Relaxed structures from a DFT study of Al(CH3)ClI adsorbed on Al/Cu-terminated θ-CuAl2(101)

They can include metastable forms and reference structures, such as a clean host or a free molecule. Learned potentials proposed many of the starting structures, and made any amorphous part.

A slab (Al49CClCu24H3I), relaxed in rev-vdW-DF2 with the first 30 atoms held:
79
Lattice="12.0884 0 0 -3.0221 11.6434 0 0 0 25" pbc="T T F"
Al 3.979 2.763 6
Al 10.023 2.763 6
Al 0.957 6.644 6
Al 7.001 6.644 6
Al -2.065 10.525 6
Al 3.979 10.525 6
Cu 0 1.254 6.348
Cu 6.044 1.254 6.348
Cu 3.022 5.135 6.348
Cu 9.066 5.135 6.348
Cu 0 9.016 6.348
Cu 6.044 9.016 6.348
Al 0.957 3.626 6.696
Al 7.001 3.626 6.696
Al 3.979 7.507 6.696
Al 10.023 7.507 6.696
Al 0.957 11.388 6.696
Al 7.001 11.388 6.696
Al 2.065 1.235 7.896
Al 8.11 1.235 7.896
Al -0.957 5.116 7.896
Al 5.088 5.116 7.896
Al 2.065 8.997 7.896
Al 8.11 8.997 7.896
Cu 3.022 3.607 8.244
Cu 9.066 3.607 8.244
Cu 0 7.488 8.244
Cu 6.044 7.488 8.244
Cu 3.022 11.369 8.244
Cu 9.066 11.369 8.244
Al 5.08 2.104 8.574
Al 11.118 2.088 8.591
Al 2.045 5.96 8.576
Al 8.085 5.96 8.586
Al -0.984 9.839 8.578
Al 5.047 9.827 8.6
Al 0.974 3.583 9.744
Al 4 7.426 9.731
Al 10.039 7.429 9.736
Al 6.976 11.339 9.714
Al 0.945 11.371 9.704
Al 7.022 3.567 9.764
Cu 9.061 2.046 10.143
Cu 3.006 2.059 10.124
Cu 6.038 5.918 10.149
Cu -0.012 5.908 10.157
Cu 2.998 9.826 10.2
Cu 9.025 9.817 10.162
Al 0.947 0.522 10.462
Al 7.026 0.503 10.506
Al 3.991 4.371 10.512
Al 10.035 4.367 10.509
Al 0.992 8.206 10.51
Al 6.997 8.268 10.537
Al -0.992 9.765 11.511
Al 5.049 1.989 11.632
Al 11.063 1.981 11.693
Al 2.032 5.851 11.66
Al 8.061 5.864 11.661
Al 5.1 9.782 11.67
Cu 9.085 0.43 12.031
Cu 3.043 0.459 11.972
Cu 0.026 4.283 12.043
Cu 6.069 4.291 12.038
Cu 3.096 8.153 11.974
Cu 9.098 8.17 11.983
Al 1.652 2.482 12.321
Al -1.377 6.363 12.35
Al 1.596 10.266 12.308
Al 7.895 10.503 12.344
Al 7.713 2.508 12.356
Al 4.702 6.37 12.355
Al 2.827 0.173 14.316
Cl 1.367 9.981 14.609
I -2.6 10.647 14.839
H 4.233 1.767 15.722
C 3.243 1.302 15.859
H 2.5 2.108 15.969
H 3.263 0.72 16.793

A slab (Al49CClCu24H3I), relaxed in rev-vdW-DF2 with the first 30 atoms held:
79
Lattice="12.0884 0 0 -3.0221 11.6434 0 0 0 25" pbc="T T F"
Al 3.979 2.763 6
Al 10.023 2.763 6
Al 0.957 6.644 6
Al 7.001 6.644 6
Al -2.065 10.525 6
Al 3.979 10.525 6
Cu 0 1.254 6.348
Cu 6.044 1.254 6.348
Cu 3.022 5.135 6.348
Cu 9.066 5.135 6.348
Cu 0 9.016 6.348
Cu 6.044 9.016 6.348
Al 0.957 3.626 6.696
Al 7.001 3.626 6.696
Al 3.979 7.507 6.696
Al 10.023 7.507 6.696
Al 0.957 11.388 6.696
Al 7.001 11.388 6.696
Al 2.065 1.235 7.896
Al 8.11 1.235 7.896
Al -0.957 5.116 7.896
Al 5.088 5.116 7.896
Al 2.065 8.997 7.896
Al 8.11 8.997 7.896
Cu 3.022 3.607 8.244
Cu 9.066 3.607 8.244
Cu 0 7.488 8.244
Cu 6.044 7.488 8.244
Cu 3.022 11.369 8.244
Cu 9.066 11.369 8.244
Al 5.074 2.088 8.591
Al 11.124 2.104 8.574
Al 2.041 5.96 8.586
Al 8.09 5.96 8.576
Al -0.997 9.827 8.6
Al 5.06 9.839 8.578
Al 7.018 3.583 9.744
Al 3.995 7.429 9.735
Al 10.044 7.426 9.732
Al 0.931 11.34 9.713
Al 6.989 11.371 9.705
Al 0.977 3.567 9.764
Cu 3.016 2.047 10.143
Cu 9.05 2.059 10.124
Cu -0.006 5.918 10.149
Cu 6.032 5.909 10.157
Cu 2.981 9.817 10.163
Cu 9.042 9.827 10.2
Al 0.982 0.504 10.505
Al 6.991 0.522 10.462
Al 3.991 4.367 10.509
Al 10.035 4.372 10.512
Al 7.036 8.206 10.51
Al 0.953 8.268 10.537
Al 5.053 9.765 11.511
Al 11.092 1.99 11.632
Al 5.018 1.981 11.694
Al 2.017 5.863 11.661
Al 8.076 5.852 11.66
Al -0.945 9.782 11.671
Cu 3.039 0.431 12.031
Cu 9.086 0.459 11.972
Cu 0.024 4.292 12.038
Cu 6.07 4.283 12.043
Cu 3.054 8.169 11.982
Cu 9.139 8.155 11.975
Al 7.695 2.482 12.32
Al 7.641 10.267 12.309
Al 1.85 10.505 12.341
Al 1.669 2.509 12.356
Al -1.343 6.371 12.355
Al 4.668 6.362 12.35
Al 8.861 0.174 14.315
Cl 7.412 9.994 14.614
I 3.44 10.625 14.832
H 10.236 1.782 15.738
C 9.251 1.305 15.864
H 8.498 2.101 15.968
H 9.269 0.722 16.797

A slab (Al49CClCu24H3I), relaxed in rev-vdW-DF2 with the first 30 atoms held:
79
Lattice="12.0884 0 0 -3.0221 11.6434 0 0 0 25" pbc="T T F"
Al 3.979 2.763 6
Al 10.023 2.763 6
Al 0.957 6.644 6
Al 7.001 6.644 6
Al -2.065 10.525 6
Al 3.979 10.525 6
Cu 0 1.254 6.348
Cu 6.044 1.254 6.348
Cu 3.022 5.135 6.348
Cu 9.066 5.135 6.348
Cu 0 9.016 6.348
Cu 6.044 9.016 6.348
Al 0.957 3.626 6.696
Al 7.001 3.626 6.696
Al 3.979 7.507 6.696
Al 10.023 7.507 6.696
Al 0.957 11.388 6.696
Al 7.001 11.388 6.696
Al 2.065 1.235 7.896
Al 8.11 1.235 7.896
Al -0.957 5.116 7.896
Al 5.088 5.116 7.896
Al 2.065 8.997 7.896
Al 8.11 8.997 7.896
Cu 3.022 3.607 8.244
Cu 9.066 3.607 8.244
Cu 0 7.488 8.244
Cu 6.044 7.488 8.244
Cu 3.022 11.369 8.244
Cu 9.066 11.369 8.244
Al 5.079 2.103 8.574
Al 11.118 2.089 8.591
Al 2.045 5.96 8.576
Al 8.085 5.96 8.585
Al -0.984 9.839 8.577
Al 5.048 9.826 8.601
Al 0.974 3.583 9.744
Al 3.999 7.426 9.732
Al 10.039 7.429 9.735
Al 6.975 11.342 9.711
Al 0.945 11.371 9.705
Al 7.021 3.567 9.764
Cu 9.06 2.047 10.142
Cu 3.005 2.059 10.125
Cu 6.038 5.918 10.149
Cu -0.012 5.908 10.157
Cu 2.998 9.827 10.2
Cu 9.024 9.818 10.163
Al 0.946 0.522 10.461
Al 7.025 0.505 10.505
Al 3.99 4.372 10.512
Al 10.035 4.367 10.509
Al 0.993 8.206 10.51
Al 6.997 8.268 10.538
Al -0.99 9.765 11.506
Al 5.048 1.99 11.634
Al 11.061 1.981 11.694
Al 2.031 5.852 11.661
Al 8.061 5.862 11.662
Al 5.099 9.783 11.671
Cu 9.081 0.432 12.03
Cu 3.04 0.459 11.973
Cu 0.026 4.282 12.043
Cu 6.068 4.292 12.038
Cu 3.095 8.155 11.976
Cu 9.1 8.168 11.981
Al 1.65 2.481 12.32
Al 1.597 10.267 12.31
Al 7.893 10.51 12.337
Al 7.712 2.51 12.356
Al -1.376 6.361 12.351
Al 4.701 6.371 12.355
Al 2.804 0.162 14.313
Cl 1.356 9.988 14.615
I -2.618 10.596 14.82
H 4.139 1.785 15.759
C 3.164 1.284 15.876
H 2.392 2.061 15.987
H 3.192 0.689 16.802

A slab (Al49CClCu24H3I), relaxed in rev-vdW-DF2 with the first 30 atoms held:
79
Lattice="12.0884 0 0 -3.0221 11.6434 0 0 0 25" pbc="T T F"
Al 3.979 2.763 6
Al 10.023 2.763 6
Al 0.957 6.644 6
Al 7.001 6.644 6
Al -2.065 10.525 6
Al 3.979 10.525 6
Cu 0 1.254 6.348
Cu 6.044 1.254 6.348
Cu 3.022 5.135 6.348
Cu 9.066 5.135 6.348
Cu 0 9.016 6.348
Cu 6.044 9.016 6.348
Al 0.957 3.626 6.696
Al 7.001 3.626 6.696
Al 3.979 7.507 6.696
Al 10.023 7.507 6.696
Al 0.957 11.388 6.696
Al 7.001 11.388 6.696
Al 2.065 1.235 7.896
Al 8.11 1.235 7.896
Al -0.957 5.116 7.896
Al 5.088 5.116 7.896
Al 2.065 8.997 7.896
Al 8.11 8.997 7.896
Cu 3.022 3.607 8.244
Cu 9.066 3.607 8.244
Cu 0 7.488 8.244
Cu 6.044 7.488 8.244
Cu 3.022 11.369 8.244
Cu 9.066 11.369 8.244
Al 5.067 2.077 8.587
Al 11.12 2.09 8.588
Al 2.059 5.951 8.594
Al 8.083 5.961 8.575
Al 5.087 9.849 8.617
Al -0.977 9.851 8.59
Al 7.018 3.56 9.731
Al 3.964 7.472 9.712
Al 10.016 7.457 9.744
Al 0.976 3.556 9.769
Al 0.967 11.332 9.761
Al 7.025 11.356 9.753
Cu 9.052 2.042 10.14
Cu 0.012 5.921 10.13
Cu 3.005 9.819 10.14
Cu 3.015 2.046 10.15
Cu 6.02 5.942 10.176
Cu 9.041 9.82 10.166
Al 0.963 0.504 10.516
Al 7.002 0.505 10.497
Al 10.077 4.34 10.499
Al 3.98 4.395 10.541
Al 0.967 8.265 10.5
Al 6.988 8.279 10.495
Al 8.112 5.857 11.546
Al -1.002 9.758 11.644
Al 5.039 1.99 11.666
Al 11.084 1.991 11.668
Al 2.066 5.911 11.686
Al 5.023 9.765 11.689
Cu 3.039 0.422 12.039
Cu 9.087 0.416 12.002
Cu 0.048 4.321 12.04
Cu 6.086 4.291 11.985
Cu 3.02 8.21 12.014
Cu 9.075 8.178 12.012
Al 7.712 2.499 12.345
Al -1.293 6.443 12.282
Al 4.853 6.65 12.317
Al 1.667 2.514 12.356
Al 1.666 10.286 12.359
Al 7.697 10.269 12.415
Al 8.557 8.1 14.338
I 6.136 6.858 14.822
Cl 8.019 10.336 14.791
H 9.818 6.4 15.794
C 9.649 7.487 15.844
H -1.456 7.985 15.82
H 9.169 7.718 16.807
